Calculated properties

crystal; system; method; remark; Q_Bader(adsorbate), net [e]; work function shift upon adsorption [eV]
AlMe3 adsorbed on bare tetragonal W2N(001), of the β-Mo2N type; not dissociated, surface concentration 0.68E14 cm-2; r2SCAN+rVV10; the surface is metastable, as it has a lower form; 0.17; -0.36